Formula & System & Method & Remark & Zn 2p core-level shift (CLS) from the mean Zn binding energy in the pristine film [eV] \\
\hline
am-InGaZnO$_{4}$ & Zn atom (neighbours O at 2.04, 2.07, 2.08 and 2.11 Å; H at 1.71 Å; nearest metal Zn at 2.66 Å; 1.71 Å from the defect) at interstitial H (charge -1; as H on metal; nearest metals Zn at 1.7 Å, In at 1.9 Å, Zn at 2.4 Å, In at 3.1 Å and Ga at 3.5 Å) & r2SCAN ΔSCF & not checked against measurements; a learned potential made the glass; usually not the lowest form at this charge; without the cell's charged background, about 0.2 eV higher per unit of positive charge & -0.10 \\